Simulation summary

C11b WSi2(110)/C11b WSi2(110) interface containing 7.1 × 10¹⁴ F atoms/cm², stacking from bottom to top, close-packed rows parallel
functional: r2SCAN
remark: an idealized interface; a lower structure may exist
Bader charge per area on the F (positive = electron loss): -6.2 e/nm²

extra K atom in amorphous hydrogenated SiC (SiC:H) containing 42% H, charge +1, Fermi level at the gap centre, ⟨lowest-energy site⟩ averaged over the simulation cells
functional: r²SCAN+rVV10 on r²SCAN geometries
remark: not checked against measurements; the glass is a bond-switching model; the glass settled further in some cells
solution energy with bulk potassium as the reference state: -0.62 eV
solution energy with a gas-phase K atom as reference: -1.53 eV

low-density non-crystalline InGaZnO4 (mass density 4.75 g/cm³), In atom (with a share of the trapped electrons; neighbours O at 2.15, 2.27 and 2.28 Å; nearest metal In at 3.06 Å; 2.64 Å from the defect) at interstitial H (charge -1; as a hydroxyl; nearest metals Ga at 2.3 Å, Zn at 2.4 Å, In at 2.6 Å, Zn at 2.9 Å and In at 3.0 Å)
functional: r2SCAN
remark: such values missed their lab check, which had only other elements; a learned potential made the glass; metals trap two of the electrons, and in HSE06 such forms are almost never as stable as charge +1
C_Q(¹¹⁵In): -286 MHz
asymmetry parameter of the nuclear quadrupole interaction: 0.35

ZB gallium arsenide, aluminum interstitial (Al_i), +1 charge state, excluding phonon scattering by free carriers
functional: PBEsol (partly with r²SCAN force constants) + T-matrix and Boltzmann transport
remark: the same calculation in r2SCAN missed its lab check on dopants that give free carriers; the defect's scattering is probably a little low
defect concentration at which κ_latt(300 K) is 10% below its defect-free value: 9.3e+18 per cm³
defect concentration at which κ_latt(300 K) is 50% below its defect-free value: 1.7e+20 per cm³

α-quartz SiO2 (P3221), Pd on Si's site, net spin 1 μB at charge -1 and 0 μB at charge -2, in a metastable form at charge -2
functional: r2SCAN
remark: a lower state was found; this method missed its lab check
(2-/1-) defect level above the top of the valence band: 4.57 eV
(2-/1-) defect level below the bottom of the conduction band: 2.04 eV

amorphous In-Ga-Zn oxide (In:Ga:Zn = 1:1:4), Zn atom (with a share of the trapped electrons; neighbours O at 1.98, 2.01 and 2.09 Å; nearest metal Zn at 2.57 Å; 4.43 Å from the defect) at interstitial H (charge -1; as a hydroxyl; nearest metals Zn at 2.5 Å, Zn at 2.5 Å, Zn at 2.5 Å, Zn at 2.6 Å and Zn at 3.1 Å)
functional: r2SCAN
remark: a learned potential made the glass; metals trap two of the electrons, and in HSE06 such forms are almost never as stable as charge +1
defect-induced increase in the s-electron population of the atom's sphere: 0.07

amorphous indium gallium zinc oxide with an atomic ratio of In:Ga:Zn = 2:2:1, H atom (of a hydroxyl; nearest O at 0.989 and 1.82 Å; its O has Zn at 2.01 Å (which has 4 O), In at 2.25 Å (5 O), In at 2.27 Å (6 O)) at interstitial H (charge -1; as a hydroxyl; nearest metals Zn at 2.6 Å, In at 2.7 Å, In at 2.8 Å, In at 3.0 Å and Ga at 3.2 Å)
functional: HSE06 on r²SCAN geometries
remark: such values missed their lab check, which had only other elements; a learned potential made the glass; metals trap two of the electrons, and in HSE06 such forms are almost never as stable as charge +1; includes a lasting rearrangement of the glass
²H quadrupole coupling C_Q (eQV_zz/h): 0.226 MHz
asymmetry parameter of the nuclear quadrupole interaction: 0.02

dissociation of adsorbed SiH2F2 into adsorbed SiH2F and F on W(110)
functional: RPBE//rev-vdW-DF2
remark: not checked against measurements
reaction energy for separately adsorbed reactants and products: 0.24 eV

Ru(0001) with one hcp-bound O atom per four top-layer Ru atoms (2×2 periodicity), C atom (bonded to H and 2 C) of intact adsorbed hexafluoroacetylacetone (enol), θ = 0.99 nm⁻²
functional: RPBE ΔSCF on r²SCAN+rVV10 geometries
remark: not checked against measurements
core-level C 1s binding-energy shift (relative to C bonded to H and 2 C in gaseous Hhfac, after adding the adsorbate-free surface's work function): -2.44 eV

defective SrHfO3 (perovskite, 8 f.u. cell, 1 Hf vacancy + 2 O vacancies), most stable configuration found, fully relaxed, P1 symmetry, pseudocubic a ≤ b ≤ c
functional: PBEsol
remark: not checked against measurements; includes local shifts around the defects
mean polar displacement Δ_Hf along a: 0.071 Å
average b-axis polar displacement of hafnium atoms: 0.049 Å
mean Hf polar displacement along the c axis: 0.015 Å
formal-charge ionic polarization: 18.4 μC/cm2

surface step NiCl2* + SiH3* → NiCl* + SiH3Cl* on the silicon-terminated (111) face of NiSi2
functional: RPBE//rev-vdW-DF2
remark: the saddle is only one stage's, and another may be higher; DFT didn't follow the whole path
activation barrier with respect to the separately adsorbed reactants: 0.83 eV

aqueous cleavage of the Si-Cl bond of Si(OSiH3)(OH)2-Cl (a cluster model of SiO2 with leftover Cl) by F⁻, 1 M etchant, 3 more waters treated explicitly, associative channel
functional: LC-ωPBE-D3(BJ)/SMD//B3LYP-D4
remark: this method missed its lab check
G_rel of the reactant complex (RC) at 25 °C, with the infinitely separated reactants set to zero: 12.4 kJ/mol
ΔG of TS1 for Si-F bond formation at 25 °C with respect to the separate reactants: 35.1 kJ/mol
Gibbs free energy of the intermediate (adduct) relative to the separated reactants at 25 °C: 4.5 kJ/mol
ΔG‡(TS2) with respect to the separated reactants for Si–Cl bond scission at 25 °C: 7.2 kJ/mol
G(product complex) − G(separated reactants) at 25 °C: -53.5 kJ/mol

gas-phase abstraction from Si2H6 by atomic hydrogen to form SiH3SiH2 and H2
functional: transition-state theory with Eckart tunneling on PBE0-D3(BJ)//ωB97X-D3(BJ)
common logarithm of the high-pressure limiting rate coefficient in cm³ molecule⁻¹ s⁻¹ at 100 °C: -10.0
common logarithm of the high-pressure limiting rate coefficient in cm³ molecule⁻¹ s⁻¹ at 200 °C: -9.9
common logarithm of the high-pressure limiting rate coefficient in cm³ molecule⁻¹ s⁻¹ at 300 °C: -9.8
common logarithm of the high-pressure limiting rate coefficient in cm³ molecule⁻¹ s⁻¹ at 400 °C: -9.7

zinc telluride (F-43m, #216), boron on the tellurium site (B_Te), each chemical potential set to the energy per atom of the pure element
functional: HSE06
remark: not checked against measurements
defect formation energy E^f for a mid-gap Fermi level: 4.85 eV
equilibrium charge state for a mid-gap Fermi level: -2 e
formation energy at the VBM for charge state -1: 6.14 eV
formation energy at the VBM for charge state -2: 7.17 eV
formation energy at the VBM for charge state -3: 8.97 eV

CrB-type niobium monoboride (Cmcm, #63)
functional: r²SCAN with spin–orbit coupling
remark: not checked against measurements
λ_ep: 0.251
λ_tr along the a axis: 0.245
λ_tr (∥ b): 0.252
transport electron-phonon coupling constant λ_tr along c: 0.246
ω_ln (log-averaged phonon frequency): 35.0 meV

the gas-phase dissociation Cr(CO)3 → Cr(CO)2 + CO
functional: PBE0-D3(BJ)//ωB97X-D3(BJ)
remark: not checked against measurements; a ground state's spin is unsure
bond dissociation energy at 0 K: 1.28 eV

amorphous Al2O3 on an amorphous SiO2 substrate, Al atom (bonded to 4 O at 1.71 to 1.82 Å; 2.8 Å from the defect's centre; 3.0 Å into the amorphous Al2O3 from the interface) at an O vacancy with added H (charge +1; 0.3 Å into the amorphous Al2O3 from the interface) in a stack
functional: r²SCAN ΔSCF on HSE06 geometries
remark: atoms' shifts narrowly missed their lab check; one small model of the interface; includes a wider rearrangement of the stack; the frozen core made Al's shifts 12% off in test molecules
ΔE_B(Al 2p) referenced to the average line position inside the a-Al2O3 layer without the defect: 0.63 eV

intermediate 2 of the Si(NH2)2F-NH2 + HF reaction (Si–N cleavage, aqueous, silicon nitride cluster model), 3 further explicit waters, etchant at 1 mol/L, associative path; at this point: adduct
functional: ωB97M-V/SMD//B3LYP-D4
Wiberg bond order between the central Si and the leaving N: 0.42
intrinsic atomic orbital partial charge on the central silicon atom: 1.87 e
intrinsic atomic orbital (IAO) charge of the departing nitrogen: -0.78 e

CdTe (F-43m), intrinsic stacking fault on (111), under 2% compressive biaxial strain in the plane
functional: HSE06 on r²SCAN geometries
remark: not checked against measurements
planar fault energy: 7.2 mJ/m²

H interstitial in amorphous In-Ga-Sn-O (In:Ga:Sn = 4:1:1), q = -1, O–H group with O–Sn = 2.23 Å, O–In = 2.27, 2.59 Å, H···O = 1.64 Å to the next O
functional: r2SCAN
remark: a learned potential made the glass; this method's wavenumbers just missed their lab check
ν_O-H (harmonic): 2852 cm^-1
O–H bond length: 1.009 Å
H Bader charge: 0.61 e

MoNiP2 (P63/mmc), r2SCAN structure
functional: PBEsol + Boltzmann transport with a constant mean free path
remark: the same calculation in r2SCAN missed its lab check; the mean Hall coefficient's sign depends on the scattering that is assumed
ordinary Hall coefficient for B ∥ a and ω_cτ ≪ 1 at 295 K (R_H < 0 for electrons): 1.73 ×10⁻¹⁰ m³/C
ordinary part of the weak-field Hall coefficient at 295 K for H//c (R_H < 0 if electron-like): -8.57 ×10⁻¹⁰ m³/C
low-field ordinary Hall constant at 295 K, averaged over field directions (positive if hole-like): -1.71 ×10⁻¹⁰ m³/C

Si/Ti-terminated TiSi(210) with one Si atom 3.4 Å below the surface replaced by F, axes b < c < a
functional: rev-vdW-DF2
height h of F above the top atoms of the bare surface: -3.11 Å
shift of F from its lattice site: 0.78 Å
distance between F and the closest Ti atom: 1.98 Å
net Bader charge of F: -0.85 e
maximum displacement of the host atoms: 0.23 Å

gaseous Ti(OiPr)⁻, triplet, anion of: isopropoxotitanium
functional: ωB97X-D3(BJ)
energy of zero-point vibrations: 2.643 eV

sapphire (alumina), antimony on the aluminum site (Sb_Al), charge -2, atom: Sb with 3 O at 2.10 Å, part of the defect
functional: PBEsol ΔSCF on r²SCAN geometries
remark: such values missed their lab check, which had only other elements
ΔE_B(Sb 3d) relative to Sb_Al (q = +2): -5.61 eV

the Σ17 (410)[001] symmetric tilt grain boundary in rock-salt ZrN
functional: PBEsol + Landauer transport
remark: the same calculation in r2SCAN missed its lab check on pure metals' clean boundaries; its magnetic state is unsure
specific resistance: 1.20 fΩ m²
mean electron reflectance: 56.2 %
Landauer conductance per unit area: 0.4700 ×10¹⁵ S/m²

an isolated pair of neutral Na and Os atoms, lowest electronic state found
functional: scalar-relativistic r²SCAN
ε_HOMO(R = 0.6 Å): -4.78 eV
ε_HOMO(R = 0.7 Å): -4.73 eV
ε_HOMO(R = 0.8 Å): -4.21 eV
ε_HOMO(R = 0.9 Å): -3.60 eV
ε_HOMO(R = 1 Å): -2.35 eV
ε_HOMO(R = 1.1 Å): -2.84 eV

amorphous indium gallium zinc oxide with an atomic ratio of In:Ga:Zn = 2:1:2, In atom (bonded to 6 O; 2.87 Å from the defect) at interstitial H (charge +1; as a hydroxyl; nearest metals In at 2.5 Å, In at 2.7 Å, In at 2.8 Å, Zn at 2.8 Å and In at 2.9 Å)
functional: LAK on r²SCAN geometries
remark: such values missed their lab check, which had only other elements; a learned potential made the glass; includes a lasting rearrangement of the glass
C_Q(¹¹⁵In): 173 MHz

non-crystalline HfO2 with 6.7 surface OH groups per square nanometer, reaction O-H* + Hf(NMe2)4 → O-Hf(NMe2)3* + HNMe2 (Hf(NMe2)4 = tetrakis(dimethylamido)hafnium) at a full inhibitor layer of bis(dimethylamino)dimethylsilane (bound by SiMe2(NMe2)2 + H* → SiC4H12N* + C2H7N; 1.7 per nm²), surface cell area 1.19 nm², p = 10 Pa
functional: transition-state theory on HSE06-D3(BJ)//r²SCAN+rVV10
remark: not checked against measurements; from a constrained structure, not a true saddle; includes a rearrangement of the surface; one patch of a glass that a learned potential made; the top may be a constrained point on the way into the layer; with estimated vibrations
log₁₀ of the net reaction rate per surface site (s⁻¹) at 150 °C, side reactions ignored: -10.7
log₁₀ of the net reaction rate per surface site (s⁻¹) at 250 °C, side reactions ignored: -10.2
log₁₀ of the net reaction rate per surface site (s⁻¹) at 350 °C, side reactions ignored: -9.8

monoclinic gallium oxide, carbon interstitial (C_i), charge +3, spin 1/2, about Cs symmetry, nucleus: Ga with 6 O at 1.91 to 2.11 Å, 4.84 Å from the atom with the most spin, mean of 2 alike
functional: HSE06
remark: this charge is never the stable one
e²qQ/h for ⁶⁹Ga: 12.4 MHz
nuclear quadrupole coupling asymmetry η: 0.51
net spin within the atom's Voronoi cell: 0.002 electrons
s-orbital spin population in the atom's PAW sphere: 0.001 electrons
l = 1 component of the spin population in the atom's PAW sphere: 0.001 electrons

cobalt (P63/mmc, #194), randomly distributed substitutional Si on Co sites, defect-to-lattice-site ratio 6.2:100, initial spin moments aligned parallel
functional: r²SCAN on PBEsol geometries
remark: this functional tends to overestimate metals' moments
density of states at the Fermi level: 0.76 states/(eV atom)

tungsten carbide (P-6m2, #187), freestanding 2.98 nm thick membrane with (0001) surface orientation, made, 21 atomic planes, top and bottom surfaces terminated by tungsten
functional: r2SCAN
remark: not checked against measurements
formation energy per atom relative to the bulk compound at 0 K (chemical potential of excess atoms taken from tungsten metal): 0.155 eV atom⁻¹
surface energy per nominal area at 0 K (excess atoms referenced to W metal): 3.54 J/m^2

O3 adsorption complex on clean Ti(0001), coverage 0.84 per nm², reacted: split into 3 × O (on Ti), 2 O-O bonds opened
functional: vdW-DF2
shortest O-Ti bond length between adsorbate and surface: 1.95 Å